Computed values

DFT-PBEsol run on Al3GaO6 in R32, No. 155, R32 order with 39% unlike pairs (remark: doubtful: it includes the strain energy of another functional's geometry) finished: energy relative to the R3 order = 7.906 meV/atom